Computed values

the reaction CH3N(CH3)CHC(CH3)O* → N(CH3)2* + CH3C(CH)O* on Al/Cu-terminated η2-CuAl(001) (axes b < c < a)
functional: optB88-vdW//rev-vdW-DF2
remark: not checked against measurements
reaction energy E_rxn, non-interacting separate adsorbates: -0.83 eV